First-principles data

DFT-r2SCAN run on Ta3Ni20B6 in Fm-3m, dilute O solute on B's site (remark: with a chemical potential of -1.15 eV for the replaced atom) finished: E_sol relative to the pure solute element = 0.32 eV
DFT-r2SCAN run on cubic vanadium carbide (V8C7) in P4_332, no. 212, dilute Bi solute (remark: it replaces V; with a chemical potential of -1.21 eV for the replaced atom) finished: E_sol relative to the pure solute element = 7.71 eV
DFT-r2SCAN run on orthorhombic Ce-Rh-Al compound CeRhAl in Pnma, no. 62, dilute Si solute (remark: it replaces Al; with a chemical potential of -1.05 eV for the replaced atom) finished: E_sol relative to the pure solute element = -1.42 eV
DFT-r2SCAN run on white tin (Sn), dilute Ru solute (remark: it replaces Sn) finished: E_sol relative to the pure solute element = 0.89 eV, ΔV on adding the solute = -14.1 Å³ per solute atom, maximum binding energy between the solute and a neighbouring vacancy = -0.04 eV
DFT-r2SCAN run on YNi2Ge2 in I4/mmm, dilute La solute (remark: it replaces Y; with a chemical potential of -2.53 eV for the replaced atom) finished: E_sol relative to the pure solute element = -2.33 eV
DFT-r2SCAN run on CuAu-type PtNi, dilute Ru solute (remark: it replaces Ni; with a chemical potential of -0.16 eV for the replaced atom) finished: E_sol relative to the pure solute element = 0.42 eV
DFT-r2SCAN run on orthorhombic Co-Pd compound CoPd in Cmcm, no. 63, dilute Sn solute (remark: it replaces Co; with a chemical potential of 0.0 eV for the replaced atom) finished: E_sol relative to the pure solute element = -0.36 eV
DFT-r2SCAN run on La5Ru3Al2 in I213, dilute Ge solute (remark: it replaces Al; with a chemical potential of -1.09 eV for the replaced atom) finished: E_sol relative to the pure solute element = -1.68 eV
DFT-r2SCAN run on orthorhombic V3GeN in Cmcm, no. 63, dilute Mo solute (remark: it replaces V; with a chemical potential of -0.57 eV for the replaced atom) finished: E_sol relative to the pure solute element = 0.34 eV
DFT-r2SCAN run on hexagonal GaMn3, dilute Al solute (remark: it replaces Ga; with a chemical potential of -0.61 eV for the replaced atom) finished: E_sol relative to the pure solute element = -0.65 eV
r2SCAN+rVV10 run on orthorhombic Cu2GeTe3 in Imm2, no. 44, dilute Mn solute (remark: it replaces Ge; with a chemical potential of -0.14 eV for the replaced atom) finished: E_sol relative to the pure solute element = -0.94 eV
DFT-r2SCAN run on FeNi8 in I4/mmm, dilute Si solute (remark: it replaces Fe; with a chemical potential of -0.54 eV for the replaced atom) finished: E_sol relative to the pure solute element = -1.46 eV